Simulation summary

amorphous multicomponent oxide with In, Ga and Zn cations in a mole ratio of 2:2:1, O atom (neighbours Ga at 1.84 Å (which has 4 O), Zn at 1.92 Å (4 O), In at 2.20 Å (6 O)), defect-free quenched configuration #7 by r2SCAN (remark: not checked against measurements; a learned potential made the glass) => initial-state O 1s binding-energy shift (relative to its element's mean in the defect-free film) -0.33 eV
amorphous InGaZnO4 (cooled at 270 K/ps), O atom (bonded to 1 In and 3 Zn; 3.61 Å from the defect) at an O vacancy holding two H (charge +2; as one H on metal and a hydroxyl; the missing O was bonded to 2 In and 2 Zn; nearest metals Zn at 1.7 Å, Zn at 1.9 Å, In at 2.9 Å, In at 3.4 Å and Ga at 3.5 Å) by r2SCAN (remark: not checked against measurements; a learned potential made the glass; includes a lasting rearrangement of the glass; without the cell's charged background, about 0.2 eV higher per unit of positive charge; with the core hole its sign may differ) => initial-state O 1s binding-energy shift (relative to its element's mean in the defect-free film) 0.64 eV, initial-state O 1s binding-energy shift (relative to the same atom without the defect) 0.51 eV
amorphous ternary oxide containing indium and zinc in a mole ratio of 1 to 3, O atom (bonded to 3 In; to 4 In without the defect; 2.80 Å from the defect) at an O vacancy (charge +2; the missing O was bonded to 4 In; nearest metals In at 2.2 Å, In at 2.5 Å, In at 2.6 Å, In at 2.6 Å and Zn at 2.9 Å) by r2SCAN (remark: not checked against measurements; a learned potential made the glass; without the cell's charged background, about 0.2 eV higher per unit of positive charge; with the core hole its sign may differ) => initial-state O 1s binding-energy shift (relative to its element's mean in the defect-free film) 0.40 eV, initial-state O 1s binding-energy shift (relative to the same atom without the defect) 0.37 eV
amorphous multicomponent oxide with In, Ga and Zn cations in a mole ratio of 1:3:2, O atom (bonded to 1 In, 1 Ga and 1 Zn; 3.21 Å from the defect) (the lower in shift of 2 such) at an O vacancy (charge +2; the missing O was bonded to 2 Ga and 1 Zn; nearest metals Ga at 2.3 Å, Zn at 2.7 Å, Ga at 3.2 Å, Ga at 3.4 Å and Zn at 3.5 Å) by r2SCAN (remark: not checked against measurements; a learned potential made the glass; without the cell's charged background, about 0.2 eV higher per unit of positive charge; with the core hole its sign may differ) => initial-state O 1s binding-energy shift (relative to its element's mean in the defect-free film) -0.09 eV, initial-state O 1s binding-energy shift (relative to the same atom without the defect) 0.04 eV